First-principles data

A slab cut parallel to the (10-11) plane of yttrium disilicide (thickness: approx. 8 Å) was studied in rev-vdW-DF2, where its workfunction equals 4.28 eV.

Within HSE06, a Co3Si(100) slab in Pmmn, #59 (7.9 Å slab) is found to have a workfunction of 4.44 eV.

Within TM, a La5As4S(110) slab in I4/mmm, #139 (6.1 Å slab) is found to have a workfunction of 2.76 eV.

Within HSE06, a SrFe2NAs(100) slab in Cmcm, #63 (3.9 Å slab) is found to have a workfunction of 3.09 eV.